removal of CO from gaseous Mo(CO)₄(N₂) to leave Mo(CO)₃(N₂) | PBE0-D3(BJ)//ωB97X-D3(BJ) (remark: not checked against measurements) | bond dissociation energy at 0 K 1.67 eV